| Crystal | Symmetry | System | Method | Result |
|---|---|---|---|---|
| orthorhombic W<sub>2</sub>CoB<sub>2</sub> | Immm | [100] axis strained uniaxially by -0.5% | DFT-PBEsol | distance from B to its farthest first-shell neighbor 2.060 Å; average strain perpendicular to the loading direction 0.154 % |
| MoCo2B4 | Immm | -2% uniaxial strain along [001] | DFT-PBE | distance from B to its farthest first-shell neighbor 2.049 Å; average strain perpendicular to the loading direction 0.509 % |
| orthorhombic AlB<sub>3</sub>N<sub>4</sub> | Pmm2 | under 1.5 GPa | rev-vdW-DF2 | distance from B to its farthest first-shell neighbor 1.499 Å; volumetric change -3.490 % |
| orthorhombic KB<sub>2</sub>C<sub>6</sub> | Amm2 | [010] axis strained uniaxially by +0.5% | DFT-PBE | distance from B to its farthest first-shell neighbor 1.538 Å; average strain perpendicular to the loading direction -0.082 % |
| β-iron monoboride | - | [010] axis strained uniaxially by +1.5% | DFT-PBE | distance from B to its farthest first-shell neighbor 1.807 Å; average strain perpendicular to the loading direction -0.566 % |
| FeNiB2 | Pmn21 | - | DFT-PBE | distance from B to its farthest first-shell neighbor 2.196 Å |